Calculated properties

Crystal & Symmetry & Case & Method & Remark & Result \\
\hline
triclinic Zn₄Ge₄SiAs₇ & P1 & two dopants in close proximity & r²SCAN & doubtful & energy change ΔE on forming the pair from isolated defects -0.098 eV \\
MoPd2 & R-3m & - & PET-OMAD-S (machine-learned potential) & - & volume per atom 14.7 Å^3/atom \\
trigonal CdAt₂ & P-3m1 & - & LDA & - & calculated lowest direct bandgap 1.316 eV \\
rhombohedral CrTi₃N₄ & R-3m & (11-20) facet, 5.9 Å thick film & GGA-PBEsol & doubtful: the result may have an error that comes from the set-up or the analysis & maximum atom-resolved spin moment 1.608 μ_B \\
monoclinic ZrHfSSe₃ & P2/m & - & HSE06+D3(BJ) & - & calculated largest energy gap near the Fermi level 0.976 eV; calculated highest occupied to lowest unoccupied eigenvalue gap 0.976 eV \\
tetragonal Cd₅Se₄Te & I-4 & (100) facet, 19.5 Å thick film & r²SCAN & - & electron affinity (EA) 4.83 eV \\
triclinic Al₂InPd₈ & P-1 & neutral Pd-site vacancy (next to 1 Al, 2 In and 9 Pd), periodic cell with 33 atoms & GGA-PBEsol & - & DOS within ~0.4 eV of EF 0.427 states/eV per atom \\
orthorhombic NiCs₂Po₂ & Immm & (100) facet, 7.9 Å thick film & GGA-PBEsol & doubtful & workfunction 2.10 eV \\
orthorhombic AlCdScAg & Pmmm & - & r²SCAN & - & lattice parameter along the a axis 4.355 Å; lattice constant b 4.044 Å; cell length c 4.354 Å; density 6.329 g/cc; avg. NN distance rNN 2.971 Å; average distance from Cd to its 12 nearest neighbors 3.007 Å \\
tetragonal BiMg₂Li₂As & P-4m2 & In-for-Mg substitution, substitution level 1/8 & r²SCAN & - & calculated largest energy gap near the Fermi level 0.256 eV; calculated highest occupied to lowest unoccupied eigenvalue gap 0.000 eV \\
Al2SSe2 & I41md & P substituting for S, 1 in 6 & optPBE-vdW & - & energy of substitution 2.51 eV \\
orthorhombic Mo₆W₅Ta & Immm & neutral Mo-on-W antisite (site 2 of 3), 24-atom simulation cell, with respect to the elemental phases & PET-OMat-S (machine-learned potential) & - & energy of formation 0.03 eV \\